## the reaction Ir(MeCp)(cod)* → Ir(cyclo[CCH2CH2CHCHCH2CH2CH])(MeCp)* + H* on Ir(111) precovered with 3.7 NH per nm², 1.61 nm² cell, cod: 1,5-cyclooctadiene
RPBE//rev-vdW-DF2 results
remark: the layer has a lower arrangement that the search missed; the search may have missed a lower arrangement of the layer; any barrier to entering the layer is left out
energy of the activated complex relative to the reactant in the gas phase: 2.03 eV

## isolated Pt adatom on an h-BN monolayer
rev-vdW-DF2 results
remark: the same calculation in r2SCAN+rVV10 missed its lab check on barriers
E_a for hopping along the fast-diffusion direction: 0.725 eV

## beta-gallium oxide, V_O-Ti_Ga pair, mean bond lengths 2.00 Å to the 6 O neighbours of the Ga site and 1.87 Å to the 3 Ga neighbours of the O site, net magnetization 1 μB at charge +2 and 0 μB at charge +1, metastable configuration of charge +2
HISS results
remark: one charge is never the lowest (negative U); the pair isn't bound at some charges
mass-weighted atomic displacement between the relaxed +2 and +1 charge states: 3.70 amu^½ Å
largest atomic displacement between the +2 and +1 charge states: 0.27 Å

## O vacancy with 2 N in place of 2 O beside it near the interface of amorphous Al2O3 on monolayer MoS2, depth in a-Al2O3 = 1.5 Å, relative to interface 1
r2SCAN+rVV10 results
remark: one site in one model; a metastable level in HSE06; includes a wider rearrangement of the stack; its depth differs with its charge; the same calculation in HSE06 missed its lab check
thermodynamic charge transition level ε(+3/+2) relative to the valence band maximum of monolayer MoS2: 0.37 eV

## surface reaction CH2CC_ads → CHCC_ads + H_ads on RuAl(110), Al/Ru termination
rev-vdW-DF2 results
d_TS(C-H), breaking bond: 1.52 Å
TS imaginary mode frequency with a frozen slab (absolute value): 835 cm-1
net Bader charge on the adsorbate in the activated complex: -1.32 e
zero-point vibrational energy correction to the forward reaction barrier: -0.14 eV

## diamond-cubic germanium (Fd-3m, No. 227), V_Ge-C_Ge pair, at the measured lattice, charge -1, spin 1/2, about Cs symmetry, nucleus: Ge with 4 Ge at 2.44 to 2.45 Å, 6.43 Å from the atom with the most spin
HSE06 results
remark: sensitive to the k-mesh
local spin population from Voronoi analysis: 0.009 electrons
s-projected spin magnetization within the atom's PAW sphere: 0.001 electrons
spin-up minus spin-down p occupation in the atom's PAW sphere: 0.006 electrons

## a regular Si-Si bond near the interface of SiO2 on relaxed Si0.25Ge0.75(001), 0.7 Å into the Si0.25Ge0.75 from interface 2
HSE06 results
remark: one site in one model; shallow levels aren't counted
charge state with the lowest formation energy at every Fermi level in the Si0.25Ge0.75 gap: 0.00 e

## H at the coincidence interface of Cu(111) with two sheets of 2H-MoS2, area per solute 1.04 nm², supercell with 19:12 surface cells, rotation angle 6.6°, in-plane strains in MoS2 of -0.2% and -0.2%
r2SCAN+rVV10 results
remark: not checked against measurements; an idealized interface, with no sites tried inside the MoS2
lowest segregation energy, referenced to an interstitial site in bulk Cu (negative values favour segregation): -0.06 eV

## gaseous Ir(PF3)4, name: tetrakis(trifluorophosphine)iridium
binary-encounter-Bethe (BEB) theory on G0W0 levels//ωB97X-D3(BJ) results
remark: not checked against measurements
maximum total electron-impact ionization cross section: 29.3 Å²
electron energy E_max at peak ionization cross section: 102 eV

## Al7BN8 (Cm), P on N's site, an ordered alloy, on the 2a site with 1 B + 3 Al neighbours at a mean 1.83 Å, in the growth that favours it most, with chemical potentials relative to the elements of 0 eV for P and -1.76 eV for N
r2SCAN with HSE06 band edges results
remark: the host itself is unstable; the chemical potentials are unsure; an unsure finite-size correction; not checked against measurements
formation energy at the VBM for charge state +5: -3.29 eV
formation energy at the VBM for charge state +4: -2.49 eV
formation energy at the VBM for charge state +3: -0.68 eV

## SiH2Cl2 adsorbed on bare NiO(100), coverage 0.73 per nm², intact
RPBE-D3//r2SCAN+rVV10 results
remark: not checked against measurements; no Hubbard U
binding energy to the surface (negative if bound): -1.48 eV

## amorphous indium-gallium oxide (1:1 In:Ga), In atom (bonded to 6 O at 2.06 to 2.48 Å), pristine structure from quench run 5
HSE06 on r2SCAN geometries results
remark: such values missed their lab check, which had only other elements; a learned potential made the glass
¹¹⁵In nuclear quadrupole coupling constant (C_Q): -156 MHz